compound; symmetry; method; relative energy of the half-Heusler phase [meV/atom]
LiBeAs; P4/nmm; r2SCAN+rVV10; 65